Computed values

According to r²SCAN+rVV10, a surface Ir atom (bonded to 9 Ir, and to Zr of the adsorbate; level with the adsorbate-free surface's top heavy atom; one of 2 alike) beside intact adsorbed Zr(NMe2)4 on uncovered (111) face of iridium (coverage 0.98 per nm²) has a minimum Ir–Ir bond length of 2.67 Å, a maximum Ir–Ir bond length of 2.78 Å and a bond length between surface Ir and adsorbate Zr of 2.87 Å.